First-principles data

| crystal | case | theory | remark | result |
|---|---|---|---|---|
| O vacancy with added N near the interface of HfO2/SiO2 on Si0.75Ge0.25(001) strained to Si | on the amorphous SiO2 side, 0.1 Å from interface 1 between SiO2 and the top (001) face of Si0.75Ge0.25 | HSE06 | one site in one model; one charge is only metastable; this method missed its lab check | +1/0 trap level above the Si0.75Ge0.25 valence band edge -0.49 eV |
| V_Si near the SiO2/Si0.75Ge0.25(110) interface (Si0.75Ge0.25 pseudomorphic to Si) | depth in Si0.75Ge0.25 = 2.9 Å, relative to interface 1 | r2SCAN | one site in one model; a metastable level in HSE06; includes a wider rearrangement of the stack; the carrier is trapped on other atoms nearby; its rebonding leaves an atom further out short of a bond; the same calculation in HSE06 missed its lab check | 0/-1 trap level above the Si0.75Ge0.25 valence band edge 0.54 eV |
| Hf on Si's site near the interface of pseudomorphic Si0.75Ge0.25 on Si(001) | 2.0 Å into the Si from interface 1, at a site bonded to 4 Si | HSE06 | one site in one model; one charge is only metastable; includes a wider rearrangement of the stack | +2/0 trap level above the Si0.75Ge0.25 valence band edge -0.27 eV; distance below the Si0.75Ge0.25 CBM of the Fermi level at which charge states +2 and 0 have equal formation energy 1.18 eV; +2/0 trap level above the silicon valence band edge -0.01 eV; EC − Et (+2/0, Si) 1.14 eV |